{"compound": "the reaction OH* → H* + O* on Ir(111)", "method": "rev-vdW-DF2", "remark": "not checked against measurements", "reaction energy (each species adsorbed separately) [eV]": -0.26}
{"compound": "bare Mo(110)", "system": "reaction C6H17N2Si* + H2O → SiMe2(NMe2)2 + OH* at a full inhibitor layer of bis(dimethylamino)dimethylsilane (bound by SiMe2(NMe2)2 → SiC6H17N2* + ½ H2; 2.0 per nm²), 1.54 nm² cell", "method": "r2SCAN+rVV10", "remark": "this method missed its lab check on layers' densities and losses; other bonds change too", "reaction energy (from the separated reactants to the adsorbed products) [eV]": -0.93, "reaction energy (from the separated reactants to the separated products) [eV]": 0.06, "desorption energy of the gaseous product [eV]": 0.98}
{"compound": "OH-terminated amorphous SiO2 (4.1 OH nm⁻²)", "system": "reaction [C4H10O3P]* + Mo(cht)(CO)3 → [C4H10O3P]Mo(cht)(CO)2* + CO (Mo(cht)(CO)3 = tricarbonyl(cycloheptatriene)molybdenum) at a full inhibitor layer of butylphosphonic acid (bound by BuPO3H2 + OH* → PC4H10O3* + H2O; 3.4 per nm²), 1.45 nm² surface unit cell", "method": "r2SCAN+rVV10", "remark": "not checked against measurements; one patch of a glass that a learned potential made; the separated products may be too high; the slab has a lower form", "reaction energy (from the separated reactants to the separated products) [eV]": 1.33}
{"compound": "bond scission of adsorbed CH2CHCC that gives CHCHCC* and H* on ruthenium (10-15)", "method": "r2SCAN+rVV10//rev-vdW-DF2", "remark": "not checked against measurements", "reaction energy (each species adsorbed separately) [eV]": -0.05}
{"compound": "the reaction Si2H6* + F* → SiH3SiH2* + HF* on Si-terminated tetragonal MoSi2(112)", "method": "r2SCAN+rVV10//rev-vdW-DF2", "remark": "not checked against measurements", "reaction energy (each species adsorbed separately) [eV]": 0.87}